Simulation summary

compound & space group & case & theory & remark & result \\
\hline
tetragonal Sc$_{5}$Ru$_{4}$Rh & P4/mmm & - & PET-MAD-S 1.6 (machine-learned potential) & without LO-TO splitting & top zone-centre optical mode 297 1/cm \\
B2 CoGa & Pm-3m & Cd substituting for Ga, 1 in 16 & v2-sregTM & - & DOS within ~0.4 eV of E$_{F}$ 0.559 states/eV per atom \\
rhombohedral Ni$_{2}$AuSn$_{4}$ & R$\bar{3}$m & $\mathrm{Ag_{Ni}}$ center, substitution level 1/8 & r2SCAN+rVV10 & - & DOS within ~0.4 eV of E$_{F}$ 0.362 states/eV per atom \\
orthorhombic NaLiO$_{2}$ & Cmcm & - & DFT (r2SCAN) & - & effective mass of electrons 1.07 m₀ \\
cubic HfZrMoZn & F$\bar{4}$3m & (110) slab, 9.3-Å-thick slab & hybrid DFT (HSE06) & - & computed band gap E$_{g}$ 0.00 eV \\
Bi3Se4 & R-3m & Ca substituting for Bi (site 2 of 2), 1 in 12 & rVV10 & - & substitution energy -3.39 eV \\
trigonal Ti$_{6}$Pb$_{2}$O & P$\bar{3}$m1 & $\mathrm{Ge_{Pb}}$ center, substitution level 1/6 & DFT (LDA) & doubtful: it includes the strain energy of another functional's geometry & substitution energy -0.89 eV \\
Si4C & C2/m & neutral Si vacancy (site 2 of 4), 30-atom cell, Si-rich & DFT-PBEsol & - & E$_{form}$ 2.04 eV \\
KNa2CrO4 & I-42m & (100) surface, 14.4 Å film & HISS & - & IP 6.47 eV \\
Pb7SnS8 & P4/mmm & As substituting for S (site 3 of 4), 1 in 16 & hybrid DFT (HSE06) & doubtful & substitution energy 1.80 eV \\
RbLi₂SbBr₆ (112̄0) & #148 & 10.3 Å thick & DFT (r2SCAN) & - & IP 6.68 eV \\
tetragonal LiBaBi & P4/nmm & $\mathrm{v_{Bi}}^{0}$ center, 24-atom cell, chemical potentials of the pure elements & vdW-DF & doubtful: it includes the strain energy of another functional's geometry & E$_{form}$ 4.12 eV \\
triclinic ScBiO$_{3}$ & P$\bar{1}$ & $\mathrm{v_{O}}^{0}$ center (next to 1 Bi and 1 Sc), 30-atom supercell & hybrid DFT (HSE06) & - & computed widest gap in the density of states around E$_{F}$ 1.807 eV; computed E$_{LUMO}$ − E$_{HOMO}$ 1.807 eV \\
Co2Ag & P-3m1 & (10-10) surface, 4.5 Å film & HISS & - & DOS within ~0.2 eV of E$_{F}$ 0.201 states/eV per atom; spin polarisation in the vicinity of the Fermi level 1.15 %; max. atomic spin moment m$_{s}$ 2.249 μ_B \\
LaSc2Ga2 & I4/mmm & (100) surface, 8.8 Å film & hybrid DFT (HSE06) & - & computed band gap E$_{g}$ 0.00 eV \\
MgTi$_{2}$Ir$_{2}$ & - & thin (101)-oriented layer, thickness t ≈ 11 Å (ordered-cell indices) & DFT (LDA) & - & DOS within ~0.2 eV of E$_{F}$ 0.779 states/eV per atom \\
orthorhombic MoWSe$_{6}$ & Amm2 & - & rSCAN & - & DOS within ~0.4 eV of E$_{F}$ 0.481 states/eV per atom \\
tetragonal TiAgCuAl$_{9}$ & P4mm & $\mathrm{v_{Al}}^{0}$ center (next to 8 Al, 2 Cu and 2 Ti), 24-atom supercell & DFT-PBEsol & - & DOS within ~0.4 eV of E$_{F}$ 0.470 states/eV per atom \\
orthorhombic BaMg & Pmma & - & BEEF-vdW & - & V/N 41.3 Å³/atom \\
monoclinic indium digermanate & - & $\mathrm{Te_{Ge}}$ center, substitution level 1/6 & DFT (r2SCAN) & - & substitution energy 3.57 eV \\
TaTi2SnSe8 & P3m1 & Bi substituting for Ti (site 2 of 2), 25% Bi & rVV10 & - & DOS within ~0.4 eV of E$_{F}$ 0.460 states/eV per atom \\
orthorhombic Ga$_{3}$AlP$_{3}$Sb & Pmm2 & - & optPBE-vdW & - & computed widest gap in the density of states around E$_{F}$ 0.741 eV; computed E$_{LUMO}$ − E$_{HOMO}$ 0.741 eV \\
hexagonal BaMn$_{3}$As$_{3}$ & P6$_{3}$/m & - & MACE-MPA-0 (machine-learned potential) & - & elastic constant C$_{44}$ 33.23 GPa; Poisson's ratio (Hill) 0.273; polycrystalline longitudinal sound velocity 3.867 km s⁻¹; polycrystalline transverse sound velocity 2.160 km s⁻¹; θ$_{D}$^el 262.2 K \\
NbSn & Cmcm & (001) surface, 4.4 Å film & MS-PBEl & doubtful: it includes the strain energy of another functional's geometry & E$_{surf}$ 1.66 J/m2 \\